Computed values

| Crystal | Case | Theory | Remark | Average binding energy per adsorbate at 12.2 per nm², with negative meaning bound [eV] |
|---|---|---|---|---|
| Al-terminated D023-ZrAl3(110) covered by a CH3 adlayer | surface cell area 1.47 nm² | r²SCAN+rVV10//rev-vdW-DF2 | not checked against measurements; the surface itself rearranges; at best metastable in rev-vdW-DF2; may be far too high, as forms that rebuild the surface were set aside | -1.42 |